r2SCAN meta-GGA run on tetragonal Sc3GeN (space group P4/mbm) finished: bulk modulus = 121 GPa
r²SCAN, over all directions run on rhombohedral Bi2GeTe4 (space group R-3m) finished: electron effective mass = 0.17 electron masses
r2SCAN meta-GGA run on tetragonal CdBeS2 (space group I-42d) finished: volume = 19.0 Å³ per atom
r²SCAN+U run on ScGa8V7O24 (space group P-3m1) finished: shear modulus = 69 GPa, Young's modulus = 188 GPa
HSE06 hybrid DFT run on rhombohedral zinc hexafluorostannate (ZnSnF6) (space group R-3) finished: theoretical band gap = 6.40 eV
r2SCAN meta-GGA run on orthorhombic Rh2Si (space group Pnma) finished: volume = 13.1 Å³ per atom
r2SCAN meta-GGA run on monoclinic Gd5Te7 (space group C2/m) finished: bulk modulus = 50 GPa
the study of adsorption in HSE06 (starting from r²SCAN's structures) run on (110) cubic Li3Pt3As2 surface (space group I2_13) finished: adsorption energy of S by HSE06 = -0.907 eV
DFT (PBEsol) run on Hf3Ti2Ge3 (space group P63/mcm), (10-11) surface finished: surface energy = 2.28 J/m²
r2SCAN meta-GGA run on (114) tetragonal LaCuSbO surface (space group P4/nmm) finished: work function = 3.66 eV
r2SCAN meta-GGA run on monoclinic BiSc6Te3 (space group P2_1/m) finished: largest atomic moment = 0.67 μB, magnetisation = 0.00 T, size of the spin polarisation at Fermi level = 0.00 %, lead of parallel spins over the best other order = -6 meV per magnetic atom
r²SCAN+rVV10 run on monoclinic CsCuPtSe5 (space group P2_1/m) finished: formation energy = -0.49 eV per atom